First-principles data

- monolayer In2Se3 with the α-In2Se3-type structure, at +2% biaxial strain, uniform polarization reversal at fixed lattice, starting with the fourfold metal below and sixfold above, s is the path length over all atoms: r2SCAN+rVV10 (remark: not checked against measurements) energy relative to the start at s = 0.27 Å 4.7 meV per 5-atom cell, energy relative to the start at s = 0.55 Å 14.8 meV per 5-atom cell, energy relative to the start at s = 0.83 Å 28.9 meV per 5-atom cell, energy relative to the start at s = 1.12 Å 43.4 meV per 5-atom cell, energy relative to the start at s = 1.4 Å 53.4 meV per 5-atom cell, energy relative to the start at s = 1.69 Å 58.9 meV per 5-atom cell
- sublimation Ga3(CH4N)3H6(s) → Ga3(CH4N)3H6(g) (CH4N has SMILES C[NH-]), molecular crystal, space group Pna21, 4 formula units per primitive cell: r2SCAN-D4//rev-vdW-DF2 (remark: the same calculation in rev-vdW-DF2 missed its lab check on differences between like compounds) sublimation energy excluding zero-point and thermal contributions 101.0 kJ/mol, enthalpy of sublimation at 298 K, estimated as the static sublimation energy minus 2RT 96.0 kJ/mol, D4 dispersion contribution to the static sublimation energy 53.2 kJ/mol
- Me-amd loss from adsorbed Al(Me-amd)(CH3)2, giving Al(CH3)2* + Me-amd*, on Al/Ir-terminated IrAl(110), Me-amd: N,N'-dimethylacetamidinate: harmonic transition-state theory on r2SCAN+rVV10//rev-vdW-DF2 (remark: the same calculation in rev-vdW-DF2 missed its lab check on barriers) log10(k_f/s⁻¹) at 200 °C 12.5, log10(k_f/s⁻¹) at 300 °C 12.7, log10(k_f/s⁻¹) at 400 °C 12.9, 300 °C reverse rate constant per site at unit coverages, log10(k/s⁻¹) 9.9, base-10 logarithm of the reactive sticking coefficient at 300 °C 0.0
- Si (Fd-3m), in uniaxial strain normal to (100), lateral lattice held: r2SCAN meta-GGA σ_true at 36% tensile strain 29.3 GPa
- gas-phase reaction Hf(CH3O)3Cp + SiF(OH)(OSiH3)2 → Hf(OSiF(OSiH3)2)(CH3O)2Cp + CH3OH, second reactant: a molecular model of a silanol beside a fluoride; surface modeled: silica: transition-state theory with Eckart tunneling on ωB97M-V//ωB97X-D3(BJ) (remark: not checked against measurements; overstated, as the saddle lies below the reactants) log₁₀ of the rate coefficient in cm³ molecule⁻¹ s⁻¹ at 100 °C in the high-pressure limit -12.3, log₁₀ of the rate coefficient in cm³ molecule⁻¹ s⁻¹ at 200 °C in the high-pressure limit -13.6, log₁₀ of the rate coefficient in cm³ molecule⁻¹ s⁻¹ at 300 °C in the high-pressure limit -14.5, log₁₀ of the rate coefficient in cm³ molecule⁻¹ s⁻¹ at 400 °C in the high-pressure limit -15.0
- Rh adatom on suspended graphene with a V_4 vacancy (a C atom plus its three nearest neighbours): RPBE on r2SCAN+rVV10 geometries (remark: the same calculation in r2SCAN+rVV10 missed its lab check) E_sheet + E_free atom − E_sheet+atom at the most stable site 4.06 eV, energy at the global minimum site vs. adatom on the pristine sheet -3.16 eV
- silyl-transfer reaction BCl3 + SiH4 → BCl2SiH3 + HCl in the gas phase: ωB97M-V//ωB97X-D3(BJ) (remark: not checked against measurements) 298 K reaction enthalpy 94.2 kJ/mol, reaction free energy ΔG at 100 °C and 1 bar 81.2 kJ/mol, reaction free energy ΔG at 200 °C and 1 bar 77.9 kJ/mol, reaction free energy ΔG at 300 °C and 1 bar 74.5 kJ/mol, reaction free energy ΔG at 400 °C and 1 bar 71.0 kJ/mol
- dissociative electron attachment to gas-phase YCl2(NCO) forming NCO⁻ and YCl2: r2SCAN-D4//ωB97X-D3(BJ) (remark: not checked against measurements) reaction threshold energy from thermochemistry at 0 K 1.87 eV
- gas-phase dissociation AgCl(PMe3) → Ag(PMe3) + Cl: r2SCAN-D4//ωB97X-D3(BJ) (remark: not checked against measurements) BDE(0 K) 4.58 eV
- P42/mnm phase of SnO2 containing 1.1×10²¹ molybdenum atoms per cm³ in place of 4.17% of its tin atoms, periodic dopants in the neutral charge state, lattice vectors of the r2SCAN-relaxed undoped host, spin-orbit effects omitted: r2SCAN meta-GGA (remark: the same calculation in HSE06 missed its lab check; dopant states pin the Fermi level, so the carrier count is an estimate) band-filling shift of the absorption edge for as many electrons in the rigid bands of the dopant-free host 0.328 eV, optical effective mass m*_opt from rigidly filling the undoped host's conduction band with as many electrons 0.256 m_e, unscreened ħω_p (undoped host, rigid bands, same electron concentration) 0.658 eV
- Si nitride Si-N bond cleavage by F⁻ (Si(NHSiH3)(NH2)2-NH2 cluster, water as solvent), explicit solvation by 3 further H2O, 1 mol dm⁻³ etchant, by an associative mechanism: ωB97M-V/C-PCM//B3LYP-D4 (remark: this method missed its lab check) Gibbs energy ΔG of the post-reactive complex relative to the reactants at infinite separation (25 °C) 1.7 kJ/mol
- adsorbate-free Ru (0001) facet, C atom (in CH3Ga; bonded to 3 H and Ga) of reacted GaMe3 (split into CH3Ga (on Ru) and 2 × CH3 (on Ru)), adsorbed at a surface density of 0.99 × 10¹⁴ per cm²: PBEsol ΔSCF on r2SCAN+rVV10 geometries (remark: its lab check passed, but had no case like this; other products may be lower) C 1s XPS peak position on a Fermi-referenced binding-energy scale calibrated with one measured line 283.80 eV
- HexSH adsorbed on β-Si3N4(0001) with 6.0 NH2 and 6.0 NH per nm², associative (non-dissociative) adsorption at 0.67 nm⁻²: r2SCAN+rVV10 shortest non-bonded adsorbate H to surface H distance 2.02 angstrom
- wz-GaN with a cation-site B concentration of 8.33%, (0001) layer biaxially strained by +1%, one Ga44B4N48 quasirandom cell, no configurational averaging: DFT-LDA (remark: the same calculation in r2SCAN+rVV10 missed its lab check) high-frequency dielectric constant perpendicular to the c axis 5.72, ε_zz^∞ (z ∥ c) 5.82
- 3C-SiC (No. 216), Zn incorporated on the C sublattice, defect charge +1, spin moment 3 μ_B, concentration 1·10²⁰ cm⁻³, neglecting scattering by free electrons and holes: PBEsol (partly with r2SCAN force constants) + T-matrix and Boltzmann transport (remark: the same calculation in r2SCAN missed its lab check on dopants that give free carriers; leaves out scattering by the defect's spin or reorientation; may not be converged in the phonon mesh; from a small supercell, whose images affect the defect strongly) lattice thermal conductivity at 300 K with defect scattering from the mass difference only 234 W/mK
- Ga2O3 with an amorphous structure, Ga atom (bonded to 4 O; 3.80 Å from the defect) at an O vacancy (charge +2; the missing O was bonded to 4 Ga; nearest metals Ga at 2.1 Å, Ga at 2.2 Å, Ga at 2.3 Å, Ga at 2.4 Å and Ga at 3.3 Å): r2SCAN meta-GGA (remark: such values missed their lab check; a learned potential made the glass) ⁷¹Ga C_Q 23.8 MHz, EFG tensor asymmetry 0.43
- baddeleyite (ZrO2), interstitial N atom, q = 0, S = 1/2, approximately C1 symmetry: HSE06 hybrid DFT (remark: this charge is never the stable one) total spin population on the N atoms 0.70 electrons, total spin population on the O atoms 0.31 electrons, total spin population on the Zr atoms -0.01 electrons
- OSG network (SiCOH) of composition Si27C18O45H54 with 1.5 silicon atoms per CH3 group, one HF molecule, site of lowest insertion energy in one supercell, nearest atom of the unperturbed glass 1.47 Å from its center, tightest contact H–O 1.62 Å: PBE0-D3(BJ) on r2SCAN+rVV10 geometries (remark: not checked against measurements; the glass is a bond-switching model) solution energy (relative to the free gas, negative if bound) -0.50 eV
- Ni substituting for Si at the coincidence interface of Pnma NiSi(010) with Ta-terminated WC-type TaN(0001), one antisite in an interface area of 1.42 nm², surface-cell ratio 5:19, relative rotation 7.4°, mismatch accommodated in TaN (3.5%, -3%): RPBE (remark: not checked against measurements; an idealized interface, with no sites tried inside the TaN) lowest segregation energy, referenced to a substitutional site in bulk NiSi (negative values favour segregation) -1.65 eV
- bare (110) face of molybdenum, HfCl4 adsorbed on a full inhibitor layer of ethanol (bound by EtOH → C2H5O* + ½ H2; 5.9 per nm²), lateral cell area: 1.54 nm²: rev-vdW-DF2//r2SCAN+rVV10 (remark: not checked against measurements) molecular adsorption energy (negative if bound) -0.39 eV
- bare (100) face of copper, HfCl4 adsorbed on a full inhibitor layer of aniline (bound by aniline → C6H6N* + ½ H2; 3.9 per nm²), less one molecule per cell,, lateral cell area: 1.01 nm²: optB88-vdW//r2SCAN+rVV10 (remark: not checked against measurements; the inhibitors move aside, over an unknown barrier) molecular adsorption energy (negative if bound) -1.83 eV
- dissociation of adsorbed CH3CH2CH3 into adsorbed CH3CHCH3 and H on the Co/Si-terminated CoSi(100) surface: optB88-vdW//rev-vdW-DF2 (remark: the same calculation in rev-vdW-DF2 missed its lab check) activation energy from the adsorbed reactant 0.78 eV, transition-state energy referenced to the vapour-phase reactant 0.24 eV
- InGaZnO4 with an amorphous structure, Zn atom (bonded to 4 O; 3.67 Å from the defect) at interstitial H (charge -1; as H on metal; nearest metals Ga at 1.7 Å, Zn at 1.7 Å, Ga at 3.0 Å, In at 3.3 Å and Ga at 3.4 Å): r2SCAN meta-GGA (remark: such values missed their lab check; a learned potential made the glass; the structure isn't a minimum in HSE06; usually not the lowest form at this charge) electric quadrupole interaction constant C_Q(⁶⁷Zn) 30.7 MHz, EFG tensor asymmetry 0.75
- gas-phase dissociative ionization e⁻ + Ge(O)Me → GeO⁺ + CH3 + 2 e⁻: CCSD(T)//ωB97X-D3(BJ) (remark: not checked against measurements) reaction threshold energy from thermochemistry at 0 K 11.51 eV
- amorphous MoO3 with an OH density of 4.1 nm⁻², as a model of native Mo oxide, reaction Ru(tmm)(CO)3 → Ru(tmm)(CO)2* + CO (Ru(tmm)(CO)3 = tricarbonyl(trimethylenemethane)ruthenium) at a full inhibitor layer of acetic acid (bound by AcOH + OH* → C2H3O2* + H2O; 4.1 per nm²), lateral cell area: 1.46 nm²: optB88-vdW//r2SCAN+rVV10 (remark: not checked against measurements; a structure isn't fully relaxed; from a constrained structure, not a true saddle; one patch of a glass that a learned potential made; the reference layer relaxed to a lower form) activation energy from the adsorbed state 1.70 eV
- V_O with 2 N substituting for 2 adjacent O, near the amorphous HfO2/amorphous InGaZn4O7 interface, a-InGaZn4O7 side of interface 1, d = 0.6 Å: HSE06 hybrid DFT (remark: one site in one model; the defect moves or rebonds away from this site) net spin magnetic moment in charge state +2 0.00 μ_B
- gaseous Mo(OSi(OSiH3)3)Cl5: ωB97X-D3(BJ) electric dipole magnitude 2.48 D
- AgCl(C2H4)⁻(g) → AgCl⁻(g) + C2H4(g): ωB97M-V//ωB97X-D3(BJ) (remark: not checked against measurements) dissociation energy D_0 0.29 eV
- 180° domain wall of (100) orientation in Hf0.5Zr0.5O2 in its polar orthorhombic Pca2_1 structure, with the tetragonal pattern reversed and the polar layers in register, cations ordered in planes that alternate along c, at +1% biaxial strain across the polar axis: DFT (PBEsol) (remark: not checked against measurements) wall energy 283.4 mJ/m², barrier for the whole wall to move one step with oxygen crossing the cation plane 31.9 mJ/m², polarization difference across the wall, with oxygen crossing the cation plane 136.3 μC/cm²
- h-BN-like ZnO with 33.3% Sr substitution on the cation sublattice, layers constrained to be planar, zero pressure, one Zn32Sr16O48 SQS: r2SCAN meta-GGA (remark: not checked against measurements) unit-cell dimension a 3.636 angstrom, c-axis lattice parameter 4.937 angstrom
- amorphous Al2O3 with 7.2 OH per nm², Ti atom (bonded to 4 Br, and to 2 O of the surface) of intact adsorbed TiBr4, coverage 0.90 per nm²: HSE06 ΔSCF on r2SCAN+rVV10 geometries (remark: not checked against measurements; one small patch, and a learned potential made the glass; the surface is metastable, as it has a lower form; partly dissociated, with a bond stretched by over 18%; a bond of the surface opens; less sure, as electrons probably drifted into a level that the hole pulls down; less sure for a transition metal in a compound) Ti 2p3/2 XPS peak shift in binding energy, referenced to Ti with 4 bonded Br neighbours in TiBr4 vapour -1.36 eV
- interstitial O2 molecule in amorphous In-Ga-Zn oxide (In:Ga:Zn = 4:1:1), at a site next to a void, relaxing in charge state 0 to triplet O2 with one O not bonded to any metal and the other bonded to In at 2.59 Å, Fermi level at the CBM, relative to O2 gas: r2SCAN meta-GGA (remark: a learned potential made the glass; not checked against measurements, and a related check on crystals missed; without dispersion; one site in one model) defect formation energy, q = 0 0.48 eV, defect formation energy, q = -1 -0.01 eV, defect formation energy, q = -2 -0.04 eV